crystal  system  theory  remark  indium-115 quadrupolar coupling C_Q [MHz]
InGaZnO₄ (amorphous, low density, 5.24 g/cm³)  In atom (bonded to 4 O; 3.73 Å from the defect) at an O vacancy holding one H (charge -1; as H on metal; the missing O was bonded to 2 In and 1 Zn; nearest metals In at 1.6 Å, In at 1.8 Å, Zn at 2.2 Å, Zn at 2.6 Å and In at 3.4 Å)  LAK on r2SCAN geometries  such values missed their lab check, which had only other elements; a learned potential made the glass; metals trap two of the electrons, and in HSE06 such forms are almost never as stable as charge +1  260